Calculated properties

When the etch step (*N)2(*NH)SiBr + HF(g) → (*N)2SiBrF···*NH2 (HF adding across the Si-N back bond (to *NH)) on β-Si3N4(0001) with surface group densities of 6.0 nm⁻² for NH2 and 6.0 nm⁻² for NH (1.50 nm² surface cell) is calculated with RPBE//r2SCAN+rVV10 (remark: not checked against measurements), the binding energy of the reactant to the surface (negative if bound) is -0.33 eV.

We ran HSE06-D3(BJ)//r2SCAN+rVV10 with a ωB97M-V cluster correction on the etch step (*O)3SiH + HF(g) → (*O)3SiF + H2(g) (HF replacing H) on hydroxylated (101) face of α-cristobalite (SiO2) bearing 4.9 Q³ silanols per nm² (1.63 nm² surface cell) (remark: not checked against measurements) and found that its binding energy of the reactant to the surface (negative if bound) is -0.64 eV, its overall reaction energy (isolated reactants to isolated products) is -1.38 eV, its reaction energy from separated reactants to adsorbed products is -1.46 eV and its desorption energy E_des of the volatile product is 0.08 eV.

When the etch step (*Si)2SiCl2 + Cl2(g) → (*Si)SiCl3 + *SiCl (Cl2 breaking the Si-Si back bond; once the site has reacted with 1 HCl) on H-terminated Si(100)-(2×1), one H per dimer atom (1.18 nm² surface cell) is calculated with ωB97M-V//r2SCAN+rVV10 (remark: not checked against measurements), the initial-state adsorption energy E_ads (negative values indicate binding) is -0.18 eV, the E(product) − E(separated reactants) is -2.30 eV and the minimum ΔE_rxn over the sites sampled (separated reactants → product) is -2.68 eV.

We ran ωB97M-V//r2SCAN+rVV10 on the reaction H2O(g) → OH* + H* (dissociative adsorption; OH goes to the Al adatom and H to the N rest atom) at an adatom and the nearest rest atom (bare Al and bare N) on clean AlN(000-1) 2x2, Al adatom model (1.00 nm² surface cell) (remark: not checked against measurements) and found that its binding energy before reaction (negative if bound) is -1.52 eV and its energy of the product relative to the separated reactants is -3.85 eV.

We ran HSE06-D3(BJ)//r2SCAN+rVV10 on the ligand transfer F* + In(CH3)3 → CH3* + InF(CH3)2, which hands CH3 to a top Hf atom (originally bonded to 5 F and 1 O) on amorphous HfO2 film surface carrying 6.7 fluorine atoms per nm² (1.19 nm² surface cell) (remark: not checked against measurements; one patch of a glass that a learned potential made; the surface is metastable, as it has a lower form) and found that its initial-state adsorption energy E_ads (negative values indicate binding) is -1.19 eV, its reaction energy from the separated reactants to the adsorbed products, before desorption is -0.49 eV and its ΔE (separated reactants → separated products, most stable surface structure found) is 0.99 eV.

When the etch step (*Ge)(*GeH)(*Si)Si(OH) + H2O(g) → (*GeH)(*Si)Si(OH)2 + *GeH (H2O breaking the Si-Ge back bond) on Si0.5Ge0.5(100)(2×1) with two H per dimer (one on each atom) (Si site, nearest neighbors before the step: O 1.66 Å, Si 2.36 Å, Ge 2.40 Å, Ge 2.47 Å, bond broken: 2.40 Å, cell area: 1.22 nm²) is calculated with HSE06-D3(BJ)//r2SCAN+rVV10 (remark: not checked against measurements; one random arrangement of the alloy), the binding energy of the reactant to the surface (negative if bound) is -0.49 eV, the E(product) − E(separated reactants) is -0.05 eV and the energy change on forming the product from the separated reactants at the most favourable site identified is -0.10 eV.

When the etch step Cl2(g) → Cl (on 1 O and 1 Zr) + Cl (on 2 Zr) (Cl2 breaking its Cl-Cl bond) on bare monoclinic ZrO2(-111) (1.33 nm² cell) is calculated with HSE06-D3(BJ)//r2SCAN+rVV10 (remark: not checked against measurements), the initial-state adsorption energy E_ads (negative values indicate binding) is -0.68 eV and the E(product) − E(separated reactants) is -1.47 eV.

We ran r2SCAN+rVV10 on the ligand transfer O* + MoF6 → O-MoF5* + F*, which hands F to a top Ga atom (originally bonded to 3 O) on bare β-Ga2O3(010) (1.37 nm² cell) (remark: not checked against measurements; a surface atom is also pulled from its site; the surface is metastable, as it has a lower form) and found that its initial-state adsorption energy E_ads (negative values indicate binding) is -3.11 eV.